{"compound": "an extra Rh atom in amorphous Ge2As3Se5", "system": "charge +1, mean over cells' lowest sites", "method": "r2SCAN meta-GGA", "remark": "a learned potential made the glass; the guest binds to a flaw of the glass in some cells", "Bader charge of Rh [e]": -0.04, "net spin moment [μB]": 0.0}
{"compound": "bare Rh(111)", "system": "surface Rh atom (bonded to 9 Rh, and to O of the adsorbate; 0.1 Å above the adsorbate-free surface's top heavy atom) beside reacted WOCl4 (split into Cl2OW (on Rh) and 2 × Cl (on Rh)), coverage 1.01 per nm²", "method": "r2SCAN on r2SCAN+rVV10 geometries", "remark": "other products may be lower", "Bader charge of Rh (ground state) [e]": 0.10, "Bader charge of Rh (with the core hole, counting its charge) [e]": -0.03}
{"compound": "extra rhodium atom in phosphosilicate glass with a 1:8 P-to-Si ratio", "system": "charge state +1, averaged over cells", "method": "r2SCAN meta-GGA", "remark": "the glass is a bond-switching model", "Bader charge of Rh (at the transition state of migration) [e]": 0.74, "net spin moment (at the transition state of migration) [μB]": 2, "distance from Rh to its nearest atom (at the transition state of migration) [Å]": 2.20, "strain energy of the glass (at the transition state of migration) [eV]": 0.59}
{"compound": "RuSi (ruthenium silicide)", "space_group": "Pm-3m, cubic", "system": "Rh interstitial migration", "method": "r2SCAN meta-GGA", "Bader charge of Rh (in the lowest state) [e]": -1.29, "magnetic moment of Rh (in the lowest state) [μB]": 0, "relaxation volume (in the lowest state) [Å³]": 27.7, "shortest Rh-Si distance (in the lowest state) [Å]": 2.14, "shortest Rh-Ru distance (in the lowest state) [Å]": 2.22}
{"compound": "Ti2AlN (titanium aluminum nitride)", "space_group": "P63/mmc, hexagonal", "system": "Rh-for-Ti substitution (Rh_Ti)", "method": "r2SCAN meta-GGA", "Bader charge of Rh [e]": -1.75, "magnetic moment of Rh [μB]": 0, "relaxation volume [Å³]": -0.5, "shortest Rh-N distance [Å]": 2.38, "shortest Rh-Al distance [Å]": 2.52, "shortest Rh-Ti distance [Å]": 2.99}
{"compound": "surplus Rh atom in BPSG with three B and two P atoms per 14 Si atoms", "system": "total cell charge +3, mean over cells of the lowest-energy site", "method": "r2SCAN meta-GGA", "remark": "the glass is a bond-switching model", "Bader charge of Rh [e]": 1.47, "net spin moment [μB]": 1}
{"compound": "HfB2 (hafnium boride)", "space_group": "P6/mmm, hexagonal", "system": "Rh diffusing by the vacancy mechanism, substitutional on the Hf site, paired with V_Hf", "method": "r2SCAN meta-GGA", "Bader charge of Rh (at the transition state) [e]": -0.35, "magnetic moment of Rh (at the transition state) [μB]": 0, "relaxation volume (at the transition state) [Å³]": 3.1, "shortest Rh-B distance (at the transition state) [Å]": 2.22, "shortest Rh-Hf distance (at the transition state) [Å]": 2.61}
{"compound": "an extra Rh atom in amorphous GeO2", "system": "charge +1, mean over cells' lowest sites", "method": "r2SCAN meta-GGA", "remark": "a learned potential made the glass", "Bader charge of Rh [e]": 0.73, "net spin moment [μB]": 1}